Calculated properties

isolated Ir adatom on 2 ML of pseudomorphic Ir on Rh(111) by transition-state theory on r2SCAN+rVV10 with PBEsol's prefactor (remark: not checked against measurements; the program warned about an electronic state; functionals disagree on its spin; the slab's magnetism may be an artefact; the added element's arrangement is assumed) -> per-path rate constant for hopping in the lowest-barrier direction at 25 °C 1.2e+07 s⁻¹, per-path rate constant for hopping in the lowest-barrier direction at 100 °C 1.4e+08 s⁻¹, per-path rate constant for hopping in the lowest-barrier direction at 250 °C 2.2e+09 s⁻¹, per-path rate constant for hopping in the lowest-barrier direction at 400 °C 1e+10 s⁻¹
single Cu adatom on Ru(0001) with Pb in a quarter of its top layer by transition-state theory on RPBE with PBEsol's prefactor (remark: not checked against measurements; the added element's arrangement is assumed) -> per-path rate constant for hopping in the lowest-barrier direction at 25 °C 6700 s⁻¹, per-path rate constant for hopping in the lowest-barrier direction at 100 °C 410000 s⁻¹, per-path rate constant for hopping in the lowest-barrier direction at 250 °C 4.5e+07 s⁻¹, per-path rate constant for hopping in the lowest-barrier direction at 400 °C 6.1e+08 s⁻¹
Cu adatom on single-layer 1T-SnS2 by transition-state theory on PBEsol with r2SCAN+rVV10's prefactor (remark: the same calculation in r2SCAN+rVV10 missed its lab check on barriers) -> per-path rate constant for hopping in the lowest-barrier direction at 25 °C 4700 s⁻¹, per-path rate constant for hopping in the lowest-barrier direction at 100 °C 330000 s⁻¹, per-path rate constant for hopping in the lowest-barrier direction at 250 °C 4.2e+07 s⁻¹, per-path rate constant for hopping in the lowest-barrier direction at 400 °C 6.2e+08 s⁻¹
Ti monomer on bare GaN(10-10) by transition-state theory on r2SCAN+rVV10 (remark: this method missed its lab check on barriers; the adatom is metastable, as it's lower once it enters or rearranges the surface; assumes that the spin changes freely along the path) -> per-path rate constant for hopping in the lowest-barrier direction at 25 °C 0.0073 s⁻¹, per-path rate constant for hopping in the lowest-barrier direction at 100 °C 7.7 s⁻¹, per-path rate constant for hopping in the lowest-barrier direction at 250 °C 22000 s⁻¹, per-path rate constant for hopping in the lowest-barrier direction at 400 °C 1.8e+06 s⁻¹
a single Ag adatom on Si(100)-(2×1), with one Cl on each dimer atom by transition-state theory on PBEsol with r2SCAN+rVV10's prefactor (remark: the same calculation in r2SCAN+rVV10 missed its lab check on barriers) -> per-path rate constant for hopping in the lowest-barrier direction at 25 °C 2.4e+09 s⁻¹, per-path rate constant for hopping in the lowest-barrier direction at 100 °C 8e+09 s⁻¹, per-path rate constant for hopping in the lowest-barrier direction at 250 °C 3.1e+10 s⁻¹
single Mo adatom on a pseudomorphic Pd monolayer on Mo(110) by transition-state theory on RPBE with r2SCAN+rVV10's prefactor (remark: not checked against measurements; functionals disagree on its spin; the added element's arrangement is assumed) -> per-path rate constant for hopping in the lowest-barrier direction at 25 °C 8e+06 s⁻¹, per-path rate constant for hopping in the lowest-barrier direction at 100 °C 1e+08 s⁻¹, per-path rate constant for hopping in the lowest-barrier direction at 250 °C 1.8e+09 s⁻¹, per-path rate constant for hopping in the lowest-barrier direction at 400 °C 9.2e+09 s⁻¹
single Cu adatom on a pseudomorphic Zn monolayer on Cu(100) by transition-state theory on r2SCAN+rVV10 (remark: not checked against measurements; the added element's arrangement is assumed; only a scale, as the barrier is under 3 kT) -> per-path rate constant for hopping in the lowest-barrier direction at 250 °C 1.9e+11 s⁻¹, per-path rate constant for hopping in the lowest-barrier direction at 400 °C 3.7e+11 s⁻¹
single Co adatom on a pseudomorphic Ni monolayer on Co(0001) by transition-state theory on RPBE (remark: not checked against measurements; the added element's arrangement is assumed; only a scale, as the barrier is under 3 kT) -> per-path rate constant for hopping in the lowest-barrier direction at 250 °C 2.7e+11 s⁻¹, per-path rate constant for hopping in the lowest-barrier direction at 400 °C 4.5e+11 s⁻¹
single Pt adatom on 1 ML pseudomorphic Pt/Ir(111) by transition-state theory on RPBE with r2SCAN+rVV10's prefactor (remark: not checked against measurements; the added element's arrangement is assumed) -> per-path rate constant for hopping in the lowest-barrier direction at 25 °C 2e+08 s⁻¹, per-path rate constant for hopping in the lowest-barrier direction at 100 °C 1.3e+09 s⁻¹, per-path rate constant for hopping in the lowest-barrier direction at 250 °C 9.9e+09 s⁻¹, per-path rate constant for hopping in the lowest-barrier direction at 400 °C 3.1e+10 s⁻¹
a single Ir adatom on Ta(110) by transition-state theory on PBEsol with r2SCAN+rVV10's prefactor (remark: the same calculation in r2SCAN+rVV10 missed its lab check on barriers) -> per-path rate constant for hopping in the lowest-barrier direction at 25 °C 0.065 s⁻¹, per-path rate constant for hopping in the lowest-barrier direction at 100 °C 30 s⁻¹, per-path rate constant for hopping in the lowest-barrier direction at 250 °C 33000 s⁻¹, per-path rate constant for hopping in the lowest-barrier direction at 400 °C 1.6e+06 s⁻¹
Ti monomer on bare TiC(100) by transition-state theory on r2SCAN+rVV10 (remark: this method missed its lab check on barriers) -> per-path rate constant for hopping in the lowest-barrier direction at 25 °C 240000 s⁻¹, per-path rate constant for hopping in the lowest-barrier direction at 100 °C 7.6e+06 s⁻¹, per-path rate constant for hopping in the lowest-barrier direction at 250 °C 4e+08 s⁻¹, per-path rate constant for hopping in the lowest-barrier direction at 400 °C 3.6e+09 s⁻¹
lone Cu atom on otherwise adsorbate-free θ-TaN(0001) with Ta as the outermost layer by transition-state theory on RPBE with rev-vdW-DF2's prefactor (remark: the same calculation in r2SCAN+rVV10 missed its lab check on barriers) -> per-path rate constant for hopping in the lowest-barrier direction at 25 °C 6.5e+09 s⁻¹, per-path rate constant for hopping in the lowest-barrier direction at 100 °C 2.1e+10 s⁻¹, per-path rate constant for hopping in the lowest-barrier direction at 250 °C 7.7e+10 s⁻¹
single Al adatom on clean NiSi(010) (Pnma setting with b as the shortest axis) by transition-state theory on RPBE with r2SCAN+rVV10's prefactor (remark: the same calculation in r2SCAN+rVV10 missed its lab check on barriers; the thin slab distorts; the surface is metastable, as it has a lower form) -> per-path rate constant for hopping in the lowest-barrier direction at 25 °C 0.075 s⁻¹, per-path rate constant for hopping in the lowest-barrier direction at 100 °C 46 s⁻¹, per-path rate constant for hopping in the lowest-barrier direction at 250 °C 71000 s⁻¹, per-path rate constant for hopping in the lowest-barrier direction at 400 °C 4.1e+06 s⁻¹
a single Ag adatom on bare TiN(100) by transition-state theory on RPBE with r2SCAN+rVV10's prefactor (remark: the same calculation in r2SCAN+rVV10 missed its lab check on barriers; the program warned about an electronic state; only a scale, as the barrier is under 3 kT) -> per-path rate constant for hopping in the lowest-barrier direction at 25 °C 3e+11 s⁻¹, per-path rate constant for hopping in the lowest-barrier direction at 100 °C 4e+11 s⁻¹, per-path rate constant for hopping in the lowest-barrier direction at 250 °C 5.8e+11 s⁻¹, per-path rate constant for hopping in the lowest-barrier direction at 400 °C 7e+11 s⁻¹
a single Pd adatom on W(211) by transition-state theory on RPBE with PBEsol's prefactor (remark: the same calculation in r2SCAN+rVV10 missed its lab check on barriers) -> per-path rate constant for hopping in the lowest-barrier direction at 25 °C 3.1e+07 s⁻¹, per-path rate constant for hopping in the lowest-barrier direction at 100 °C 2.7e+08 s⁻¹, per-path rate constant for hopping in the lowest-barrier direction at 250 °C 3.1e+09 s⁻¹, per-path rate constant for hopping in the lowest-barrier direction at 400 °C 1.2e+10 s⁻¹
a single Al adatom on Pd(111) by transition-state theory on RPBE with PBEsol's prefactor (remark: the same calculation in r2SCAN+rVV10 missed its lab check on barriers; the slab's magnetism may be an artefact; only a scale, as the barrier is under 3 kT) -> per-path rate constant for hopping in the lowest-barrier direction at 400 °C 3e+11 s⁻¹
a single Ni adatom on monolayer MoS2 under 1.5% of biaxial tension by transition-state theory on rev-vdW-DF2 with r2SCAN+rVV10's prefactor (remark: the same calculation in r2SCAN+rVV10 missed its lab check on barriers) -> per-path rate constant for hopping in the lowest-barrier direction at 25 °C 0.24 s⁻¹, per-path rate constant for hopping in the lowest-barrier direction at 100 °C 110 s⁻¹, per-path rate constant for hopping in the lowest-barrier direction at 250 °C 130000 s⁻¹, per-path rate constant for hopping in the lowest-barrier direction at 400 °C 6.3e+06 s⁻¹
Ni monomer on Ni(100) by transition-state theory on r2SCAN+rVV10 with RPBE's prefactor (remark: this method missed its lab check on barriers) -> per-path rate constant for hopping in the lowest-barrier direction at 25 °C 0.53 s⁻¹, per-path rate constant for hopping in the lowest-barrier direction at 100 °C 200 s⁻¹, per-path rate constant for hopping in the lowest-barrier direction at 250 °C 170000 s⁻¹, per-path rate constant for hopping in the lowest-barrier direction at 400 °C 7.4e+06 s⁻¹
Cu monomer on bare InAs(110) by transition-state theory on PBEsol with r2SCAN+rVV10's prefactor (remark: the same calculation in r2SCAN+rVV10 missed its lab check on barriers; the adatom is metastable, as it's lower once it enters or rearranges the surface; the prefactor is assumed, and may be tenfold off) -> per-path rate constant for hopping in the lowest-barrier direction at 25 °C 6e+07 s⁻¹, per-path rate constant for hopping in the lowest-barrier direction at 100 °C 4.8e+08 s⁻¹, per-path rate constant for hopping in the lowest-barrier direction at 250 °C 5e+09 s⁻¹, per-path rate constant for hopping in the lowest-barrier direction at 400 °C 1.9e+10 s⁻¹